First-principles data

According to optB88-vdW//rev-vdW-DF2, NH on Ni-terminated δ-Ni₂Si(100), indexed with b < a < c (remark: the same calculation in rev-vdW-DF2 missed its lab check) has a reaction energy of formation from gaseous NH₃ and gaseous H₂ of 0.05 eV.

At the DD-RSH-CAM level, the point defect Mnᵢ in beta-Si₃N₄ [P6₃/m, hexagonal] (remark: a lower state may be missing; the carriers may be the host's own; a charge may not be stable; this method missed its lab check) shows a lowest stable charge state of -3 e.

At the ωB97M-V//ωB97X-D3(BJ) level, the gas-phase dissociation SiMe2(nBu) → SiMe2 + nBu (remark: not checked against measurements) shows a D_0 of 2.42 eV.

According to RPBE//rev-vdW-DF2, the elementary step Rh(CH₂CHCH)* + * → Rh* + CH₂CHCH* on Rh(211) (remark: this method puts whole depositions too far uphill) has a reaction energy for separately adsorbed reactants and products of 0.30 eV.